PET-OMat-S+D3(BJ) (machine-learned potential) run on HgCdTe₂ [Cm, monoclinic] finished: lowest optical-branch frequency at the BZ center (negative for an imaginary mode) = 13.88 cm⁻¹